PET-MAD-S 1.6 (machine-learned potential) gives HfSiSe (space group P4/nmm) a lowest optical phonon frequency at Γ (imaginary shown as negative) of 89.81 cm⁻¹.
PET-OMat-S (machine-learned potential) gives ordered Ba1.5Sr1.5GeS (space group P-4m2) a lowest optical phonon frequency at Γ (imaginary shown as negative) of -49.83 cm⁻¹.
DFT (PBE) predicts that wurtzite InSb has a lowest optical phonon frequency at Γ (imaginary shown as negative) of 24.49 cm⁻¹.
MACE-MPA-0 (machine-learned potential) gives GaAgK2H6 (space group Fm-3m) a lowest optical phonon frequency at Γ (imaginary shown as negative) of 77.41 cm⁻¹.
GFN1-xTB (tight binding) predicts that rhombohedral graphite (C) has a lowest optical phonon frequency at Γ (imaginary shown as negative) of 764.1 cm⁻¹.
DFT (PBEsol) gives rhombohedral GeTe a lowest optical phonon frequency at Γ (imaginary shown as negative) of 77.93 cm⁻¹.
MACE-MPA-0 (machine-learned potential) predicts that ordered Ga0.5Al0.5N (space group P3m1) (-0.5% axial strain in the [1-100] direction) has a lowest optical phonon frequency at Γ (imaginary shown as negative) of 172.8 cm⁻¹.
SevenNet-0+D3(BJ) (machine-learned potential) gives ordered Hf0.5Zr0.5GeO4 (space group I-4m2) a lowest optical phonon frequency at Γ (imaginary shown as negative) of 93.75 cm⁻¹.
DFT (PBEsol) gives ordered AlP0.5As0.5 (space group R3m) a lowest optical phonon frequency at Γ (imaginary shown as negative) of 85.08 cm⁻¹, an average electronic part of the relative permittivity of 8.905, a zero-frequency electronic refractive index (directional average) of 2.984 and an extraordinary minus ordinary refractive index of -0.002.
PET-OMat-S (machine-learned potential) gives VCuI2F (space group P2/m) a lowest optical phonon frequency at Γ (imaginary shown as negative) of -162.8 cm⁻¹.
PBE+D3(BJ) predicts that LiAlTe2 (space group R3m) has a lowest optical phonon frequency at Γ (imaginary shown as negative) of 42.83 cm⁻¹.
PET-OMat-S (machine-learned potential) gives Na3VP2Cl2 (space group Fmm2) a lowest optical phonon frequency at Γ (imaginary shown as negative) of 39.57 cm⁻¹.
MACE-MPA-0+D3(BJ) (machine-learned potential) gives AlYS3 (space group R32) a lowest optical phonon frequency at Γ (imaginary shown as negative) of 97.57 cm⁻¹.
PET-OMat-S (machine-learned potential) predicts that Pb5C3Ge2 (space group Imm2) has a lowest optical phonon frequency at Γ (imaginary shown as negative) of 23.21 cm⁻¹.
PBE+rVV10L predicts that ScAlN2 (space group P3m1) (on the lattice of GaAlN2) has a lowest optical phonon frequency at Γ (imaginary shown as negative) of 176.4 cm⁻¹.
DFT (LDA) predicts that InAlSb2 (space group P3m1) (-1% uniaxial strain along [11-20]) has a lowest optical phonon frequency at Γ (imaginary shown as negative) of 36.77 cm⁻¹.
DFT (PBEsol) gives GeSi5 (space group P2/m) (at 3 GPa) a lowest optical phonon frequency at Γ (imaginary shown as negative) of 73.75 cm⁻¹.
DFT (LDA) predicts that a 2D sheet of BN has a lowest optical phonon frequency at Γ (imaginary shown as negative) of 827.2 cm⁻¹.
DFT (PBEsol) predicts that ZrCd2 (space group I4/mmm) (+3% biaxial strain in the (001) plane) has a lowest optical phonon frequency at Γ (imaginary shown as negative) of 100.2 cm⁻¹.
DFT (PBE) predicts that perovskite BiKO3 has a lowest optical phonon frequency at Γ (imaginary shown as negative) of 118.0 cm⁻¹.
PET-OMAD-S (machine-learned potential) predicts that BaPbPI (space group Pmm2) has a lowest optical phonon frequency at Γ (imaginary shown as negative) of -38.46 cm⁻¹.
DFT (r2SCAN) gives Al2AsBi (space group P3m1) a lowest optical phonon frequency at Γ (imaginary shown as negative) of 45.98 cm⁻¹.
DFT (PBE) gives hexagonal LiI a lowest optical phonon frequency at Γ (imaginary shown as negative) of 31.42 cm⁻¹, an average electronic part of the relative permittivity of 3.158, a zero-frequency electronic refractive index (directional average) of 1.777 and an extraordinary minus ordinary refractive index of 0.008. Experimentally, LiI (Fm-3m) has an electronic permittivity of 3.8. Experimentally, LiI (NaCl type, Fm-3m) has a refractive index of 1.955 (at 589 nm, 291 K).
PET-OMat-S (machine-learned potential) predicts that CuCo (space group P-6m2) has a lowest optical phonon frequency at Γ (imaginary shown as negative) of 110.7 cm⁻¹.
DFT (PBE) predicts that open-framework Si (Si24) has a lowest optical phonon frequency at Γ (imaginary shown as negative) of 57.54 cm⁻¹.
r²SCAN+rVV10 gives a sheet of MoSe2 a lowest optical phonon frequency at Γ (imaginary shown as negative) of 168.0 cm⁻¹.
PET-OMat-S (machine-learned potential) predicts that V3RuO8 (space group Pmmm) (remark: doubtful: it relaxed to a cell whose proportions differ from the given one's by over 8%) has a lowest optical phonon frequency at Γ (imaginary shown as negative) of 83.58 cm⁻¹.
PET-OMAD-S (machine-learned potential) gives ZnSiSb2 (space group P3m1) a lowest optical phonon frequency at Γ (imaginary shown as negative) of 42.10 cm⁻¹.
DFT (PBEsol) predicts that SiO2 (space group C2/c) (-4.5% axial strain in the [010] direction) has a lowest optical phonon frequency at Γ (imaginary shown as negative) of 75.93 cm⁻¹, an average electronic part of the relative permittivity of 2.325 and a zero-frequency electronic refractive index (directional average) of 1.525. In the lab, unstrained SiO2 (amorphous) shows an electronic permittivity of 2.25 and a refractive index of 1.458 (fibre core).
DFT (PBE) gives Ni2HgSi (space group P4/mmm) a lowest optical phonon frequency at Γ (imaginary shown as negative) of 57.26 cm⁻¹.
SevenNet-0 (machine-learned potential) gives Ag2MgSiS4 (space group I-4) a lowest optical phonon frequency at Γ (imaginary shown as negative) of 38.09 cm⁻¹.
SevenNet-l3i5 (machine-learned potential) predicts that CrTiO3 (space group R32) has a lowest optical phonon frequency at Γ (imaginary shown as negative) of -81.70 cm⁻¹.